{"compound": "interstitial Ga atom in the vicinity of the a-Al2O3/a-InGa3Zn2O8 interface", "system": "6.8 Å into the amorphous InGa3Zn2O8 from interface 1, bonded to 4 O at charge +3, bonded to 1 In + 3 O at charge +1", "method": "HSE06", "remark": "one site in one model; one charge is only metastable; includes a wider rearrangement of the stack; not converged with the cell's size; this method missed its lab check; includes rebonding", "Franck–Condon (vertical) transition level from charge +2 to +3, above E_v of a-InGa3Zn2O8 [eV]": 0.66, "E(q = +3, geometry of q = +2) − E(q = +3, relaxed geometry) [eV]": 3.66, "ΔQ (+3/+2) [amu^½ Å]": 35.7}
{"compound": "Sn replacing Ga near the interface of an amorphous HfO2 layer on amorphous InGa3Zn2O8", "system": "distance to interface 2 = 0.4 Å, in a-InGa3Zn2O8, O coordination number 4", "method": "HSE06", "remark": "one site in one model; one charge is only metastable; the glass itself may hold the carrier; this method missed its lab check; includes rebonding", "Franck–Condon (vertical) transition level from charge 0 to +1, above E_v of a-InGa3Zn2O8 [eV]": 1.86, "E(q = +1, geometry of q = 0) − E(q = +1, relaxed geometry) [eV]": 1.52, "ΔQ (+1/0) [amu^½ Å]": 4.2}